Calculated properties

## NbGe (space group Immm), +1.5% uniaxial strain along [100]
r²SCAN results
longest Ge bond length in the first coordination shell: 2.708 angstrom
average transverse strain: -0.310 %